Within DFT-PBEsol, the point defect Nb$_\text{Zr}$ (site 3 of 3) in orthorhombic In$_6$Zr$_5$Hf (Immm) (1 in 15) is found to have a substitution energy of 0.81 eV.

triclinic Sn$_4$Rh$_2$LaCa (P$\bar{1}$) was studied in r2SCAN+D3(BJ), where its energy of formation equals -0.79 eV/atom.

Within DFT-PBEsol, the (0001) surface of hexagonal Au$_3$Mn (P6$_3$/mmc) (4.7 Å film) (remark: not the ground state) is found to have a surface energy of 1.01 J/m2.

Within r2SCAN+SOC, Hf substituting for Ti (site 2 of 2) in Al4Ti3C6 (R-3m) (1 in 12) is found to have a density of states within about 0.4 eV of the Fermi level of 0.153 states/eV per atom.

SrCaAg (I4mm) was studied in PET-OMat-S (machine-learned potential) (remark: without LO-TO splitting), where its top optical phonon equals 143 cm-1.

The point defect Au$_\text{Rh}$ in cubic RhCr$_2$ (Fd$\bar{3}$m) (1 in 8) was studied in optB88-vdW, where its density of states within about 0.4 eV of the Fermi level equals 0.941 states/eV per atom.

The (001) surface of tetragonal NiPt$_2$ (I4/mmm) (11.0 Å film) was studied in DFT-PBEsol, where its density of states within about 0.2 eV of the Fermi level equals 1.422 states/eV per atom, its spin polarisation near the Fermi level equals -40.00 %, its largest spin moment on one atom equals 0.841 μB and its orbital moment of the most magnetic element equals 0.024 μB.

The (100) surface of tetragonal ordered Cd$_{0.2}$Hg$_{0.8}$Se$_{0.4}$Te$_{0.6}$ (I$\bar{4}$m2) (4.5 Å film) was studied in MACE-MPA-0 (machine-learned potential), where its surface energy equals 0.09 J/m2.